Task: estimate the DFT-r2SCAN result for the (1 1 4) facet of tetragonal Sr$_2$LuPt$_7$P$_3$ in #119.
Answer: surface energy σ 1.19 J m⁻²

Q: What does DFT-r2SCAN give for the (221) surface of CoOs3 in Pm-3m (no spin)?
A: The surface energy σ is 3.06 J m⁻².